Calculations on a cadmium-for-tin substitution (Cd_Sn) in intermetallic Pd9Ag2Sn (space group P4/mmm) (1 in 4) with GGA-PBEsol yield an energy of substitution of 1.0 eV. Calculations on a neutral sulfur antisite on the niobium site (S_Nb) in Nb2Pt3S8Se2 (space group P-3m1) (45-atom cell) with rMS-RPBEl (remark: doubtful: the cells may differ in a second way, such as a distortion that only some of them made, so their differences needn't come from the stated change) yield a mean density of states in a window of roughly ±0.4 eV centred on E_F of 0.245 states/eV per atom. Calculations on SrPdSb (strontium palladium antimonide) (space group I41md) with SevenNet-l3i5 (machine-learned potential) yield a bulk elastic modulus of 60 GPa. Calculations on a tin-for-silicon substitution (Sn_Si) in Ir2Si (iridium silicide) (space group Pnma) (1 in 8) with r2SCAN meta-GGA yield a mean density of states in a window of roughly ±0.4 eV centred on E_F of 0.465 states/eV per atom. Calculations on Lu2GeSiO7 (space group Cm) with HSE06 hybrid DFT yield a unit cell dimension a of 6.817 Å, a b of 8.958 Å and a lattice parameter c of 4.844 Å. Calculations on RhNi3Se8 (rhodium nickel selenide) (space group P-3m1) with r2SCAN+D3(BJ) yield a unit cell dimension a of 7.163 Å and a lattice parameter c of 4.953 Å. With GGA-PBEsol, we obtain for a neutral bromine antisite on the molybdenum site (Br_Mo) in Mo3S3Br (space group R-3) (28-atom cell, from the pure elements) a formation energy of 4.4 eV. Calculations on a neutral boron monovacancy (V_B) (site 2 of 3) in Al2B5N7 (space group Cm) (42-atom cell) with DFT-LDA yield a total spin moment per cell of 0.999 Bohr magnetons and a largest single-site spin moment (m_max) of 0.609 Bohr magnetons. Calculations on cubic BaTiO3 with GGA-PBEsol yield a highest Γ-point phonon frequency of the simulation cell of 749.0 cm⁻¹. Calculations on a neutral Al vacancy in CrIrAl2 (space group Fm-3m) (32-atom cell, from the pure elements) with r2SCAN meta-GGA yield a formation energy of 1.7 eV. With r2SCAN+rVV10, we obtain for Ni substituting for Ge in post-perovskite MgGeO3 (space group Cmcm) (1 in 6) a theoretical energy gap between occupied and unoccupied states of 1.524 eV. Calculations on Na substituting for Ca in CaLa2HfO6 (space group P21/c) (1 in 4) with r2SCAN meta-GGA yield a unit cell dimension a of 5.772 Å, a b of 6.016 Å, a lattice parameter c of 10.09 Å, an average nearest-neighbor distance at the 6-coordinate dopant site of 2.352 Å and a change in average atomic volume of -0.133 %. Calculations on a neutral germanium monovacancy (V_Ge) (site 3 of 4) in Hf5Ti5Ge6 (hafnium titanium germanide) (space group Amm2) (32-atom cell, from the pure elements) with r2SCAN meta-GGA yield a formation energy of 4.2 eV. Calculations on a tungsten-for-aluminum substitution (W_Al) (4-fold site) in θ-Al2O3 (space group C2/m) (1 in 12) with OFR2 yield a total spin moment per cell of 3 Bohr magnetons and a largest single-site spin moment (m_max) of 2.200 Bohr magnetons. Calculations on the (100) surface plane of intermetallic CoAu3Cu2Sn6 (space group C2/m) (13.0 Å film) with HSE06 hybrid DFT yield a mean density of states in a window of roughly ±0.2 eV centred on E_F of 0.381 states/eV per atom. With GGA-PBEsol, we obtain for a sulfur-for-nitrogen substitution (S_N) (site 2 of 2) in wurtzite-derived ZnSiN2 (1 in 16) a theoretical largest energy gap near the Fermi level of 2.932 eV and a theoretical energy gap between occupied and unoccupied states of 0.000 eV.